DFT results

compound; space group; system; theory; remark; surface energy [J/m2]
monoclinic Ga₃PAs₂; C2; (100)-oriented surface, 5.9 Å thick film; MACE-MPA-0 (machine-learned potential); -; 0.67
rhombohedral CoNi₂Cu₅; R3m; (112̄0)-oriented surface, 5.0 Å thick film; PET-OMat-S (machine-learned potential); -; 1.98
tetragonal Pt₃PdNi₄; P4mm; (110)-oriented surface, 9.5 Å thick film; MACE-MPA-0 (machine-learned potential); -; 2.00
Zr4RuRh; P4/mmm; (101) surface, 15.6 Å film; PET-OMAD-S (machine-learned potential); -; 1.97
tetragonal ScPt₂Zn; P4/mmm; (110)-oriented surface, 4.7 Å thick film; DFT-PBEsol; -; 1.30
rock salt dysprosium monosulfide; -; (110)-oriented surface, 7.8 Å thick film; DFT-PBEsol; "not the ground state; doubtful: the run may have ended in a false, metastable or unconverged electronic or spin state"; 1.23
monoclinic PtCu₃Zn; C2/m; (100)-oriented surface, 8.2 Å thick film; HSEsol; doubtful: it includes the strain energy of another functional's geometry; 1.52
orthorhombic Nb₃AsP₂; Fdd2; (100)-oriented surface, 3.6 Å thick film; DFT-PBEsol; -; 2.24
monoclinic Cd₄HgSeTe₄; Cm; (010)-oriented surface, 6.8 Å thick film; MACE-MPA-0 (machine-learned potential); -; 0.17
tetragonal PtPd₅Ag₄; P4/mmm; (110)-oriented surface, 3.9 Å thick film; DFT (r2SCAN); -; 1.51
hexagonal Nb₂Cu₃Al; P6₃/mmc; (101̄0)-oriented surface, 8.5 Å thick film; hybrid DFT (HSE06); doubtful: it includes the strain energy of another functional's geometry; 1.97
SrSbO2Cl; P21/m; (010) surface, 4.2 Å film; hybrid DFT (HSE06); -; 0.33
Ti4C3O; R-3m; (11-20) surface, 7.6 Å film; hybrid DFT (HSE06); doubtful: it includes the strain energy of another functional's geometry; 3.20
tetragonal Ru₄CuAl₅; P4/m; (101)-oriented surface, 11.0 Å thick film; DFT (r2SCAN); -; 2.77
monoclinic Ba₂Sr₈Mg; C2/m; (110)-oriented surface, 18.2 Å thick film; DFT (r2SCAN); -; 0.40
monoclinic BaCoTe₂O₈; C2/m; (100)-oriented surface, 8.5 Å thick film; DFT-PBEsol; -; 0.20
delta-platinum dibismuthide; -; (010)-oriented surface, 10.2 Å thick film; r2SCAN+SOC; doubtful: it includes the strain energy of another functional's geometry; 0.62
orthorhombic Hf₅Ga; Cmmm; (010)-oriented surface, 6.5 Å thick film; DFT-PBEsol; -; 2.07
rhombohedral HfZr₂NbN₄; R3m; (112̄0)-oriented surface, 6.4 Å thick film; TM; doubtful: it includes the strain energy of another functional's geometry; 2.94
orthorhombic Ba₂PbF₆; Immm; (001)-oriented surface, 12.8 Å thick film; MACE-MPA-0 (machine-learned potential); -; 0.54
monoclinic Be₂HgZnS₄; Cm; (010)-oriented surface, 7.3 Å thick film; DFT-PBEsol; -; 0.32
SrCaInN; Cmcm; (110) surface, 10.6 Å film; MS-PBEl; doubtful: it includes the strain energy of another functional's geometry; 0.79
Pb6STe5; P-3m1; (10-10) surface, 11.7 Å film; hybrid DFT (HSE06); -; 0.33
rhombohedral Ca₄Ag₂Ga; R3̄m; (0001)-oriented surface, 8.3 Å thick film; HISS; doubtful: it includes the strain energy of another functional's geometry; 0.42
hexagonal ZrPtSi; P6̄2m; (101̄0)-oriented surface, 9.5 Å thick film; r2SCAN+D3(BJ); doubtful: it includes the strain energy of another functional's geometry; 2.52
rhombohedral BaAuO₂; R3̄m; (112̄0)-oriented surface, 8.4 Å thick film; r2SCAN+D4; doubtful: it includes the strain energy of another functional's geometry; 0.48
orthorhombic ScNiSn; Pnma; (100)-oriented surface, 13.2 Å thick film; DFT (LDA); doubtful: it includes the strain energy of another functional's geometry; 1.89
cubic NaSrAs; F4̄3m; (110)-oriented surface, 7.6 Å thick film; rVV10; doubtful: it includes the strain energy of another functional's geometry; 0.64
Nb4WGe3; I4/mcm; (101) surface, 11.4 Å film; r2SCAN+SOC; doubtful: it includes the strain energy of another functional's geometry; 1.98
tetragonal Ni₃AuZn₂; P4/mmm; (110)-oriented surface, 7.9 Å thick film; SevenNet-0 (machine-learned potential); -; 1.39
tetragonal SrIrGe₃; I4mm; (100)-oriented surface, 11.1 Å thick film; DFT (r2SCAN); -; 0.93
hexagonal LaRh₂; P6₃/mmc; (101̄0)-oriented surface, 13.9 Å thick film; MACE-MPA-0 (machine-learned potential); -; 1.27